DFT results

1. orthorhombic yttrium scandate (Ibca), Sc-site vacancy, 8b site (0.25, 0.25, 0.25), under growth conditions most favorable to the defect: r2SCAN with HSE06 band edges (remark: further charges may be stable) formation energy with Fermi level at valence band top (charge +3) 3.71 eV, formation energy with Fermi level at valence band top (charge +2) 4.44 eV, formation energy with Fermi level at valence band top (charge +1) 5.17 eV, formation energy with Fermi level at valence band top (charge 0) 6.19 eV, formation energy with Fermi level at valence band top (charge -1) 7.24 eV, formation energy with Fermi level at valence band top (charge -2) 8.23 eV
2. 2H-silver cobalt oxide (P63/mmc), F substituting for O, in the growth environment that most promotes this defect: r2SCAN with HSE06 band edges (remark: further charges may be stable) formation energy with Fermi level at valence band top (charge +1) -0.37 eV
3. monoclinic V2Te2O9 (P21/c), O-site vacancy, Wyckoff position 4e (0.19, 0.64, 0.95), at the chemical potential limit most favorable to the defect: r2SCAN with HSE06 band edges (remark: further charges may be stable) formation energy with Fermi level at valence band top (charge +2) -3.50 eV, formation energy with Fermi level at valence band top (charge +1) -1.40 eV
4. monoclinic KSb (P21/c), Ge substituting for Sb, Wyckoff position 4e (0.32, 0.6, 0.29), at the chemical potential limit most favorable to the defect: r2SCAN+rVV10 with HSE06 band edges formation energy with Fermi level at valence band top (charge +1) 0.38 eV, formation energy with Fermi level at valence band top (charge 0) 0.50 eV, formation energy with Fermi level at valence band top (charge -1) 1.30 eV
5. NdBi2O4Br (P4/mmm), Zr on Nd's site, in the growth that favours it most: r2SCAN with HSE06 band edges (remark: further charges may be stable) formation energy with Fermi level at valence band top (charge +1) -1.67 eV, formation energy with Fermi level at valence band top (charge 0) 0.47 eV
6. orthorhombic ZnSr2S3 (Pnma), S-on-Zn antisite defect, in the growth environment that most promotes this defect: r2SCAN with HSE06 band edges (remark: further charges may be stable) formation energy with Fermi level at valence band top (charge +2) -0.08 eV, formation energy with Fermi level at valence band top (charge +1) 0.67 eV, formation energy with Fermi level at valence band top (charge 0) 1.33 eV, formation energy with Fermi level at valence band top (charge -1) 2.84 eV, formation energy with Fermi level at valence band top (charge -2) 4.57 eV
7. monoclinic Be2Ge2As3P (C2), P-on-As antisite defect, 4c site at fractional coordinates (0.25, 0.24, 0.22), growth optimized for forming this defect: r2SCAN with HSE06 band edges formation energy with Fermi level at valence band top (charge 0) 0.04 eV
8. monoclinic BaSb2Se4 (P21/c), Co substituting for Sb, Wyckoff position 4e (0.4, 0.03, 0.59), at the chemical potential limit most favorable to the defect: r2SCAN+rVV10 with HSE06 band edges formation energy with Fermi level at valence band top (charge +2) 1.17 eV, formation energy with Fermi level at valence band top (charge +1) 0.69 eV, formation energy with Fermi level at valence band top (charge 0) 0.80 eV, formation energy with Fermi level at valence band top (charge -1) 1.13 eV, formation energy with Fermi level at valence band top (charge -2) 2.59 eV
9. Cu2HgSiTe3S (Cm), F on S's site, in the growth that favours it most: r2SCAN+rVV10 with HSE06 band edges (remark: further charges may be stable) formation energy with Fermi level at valence band top (charge +1) 1.08 eV, formation energy with Fermi level at valence band top (charge -1) 2.51 eV
10. CaBi2HfO6 (R3), Ca vacancy, in the growth that favours it most: r2SCAN with HSE06 band edges formation energy with Fermi level at valence band top (charge -2) 4.74 eV
11. monoclinic ZnHgS2 (Cm), Hg-on-Zn antisite defect, 2a position (0.49, 0, 0.48), optimal growth conditions for forming this defect: r2SCAN with HSE06 band edges formation energy with Fermi level at valence band top (charge +2) 0.29 eV, formation energy with Fermi level at valence band top (charge 0) 0.13 eV
12. orthorhombic AlSiP3 (Pnma), As substituting for P, 4c site at fractional coordinates (0.11, 0.25, 0.09), growth optimized for forming this defect: r2SCAN with HSE06 band edges formation energy with Fermi level at valence band top (charge 0) 0.14 eV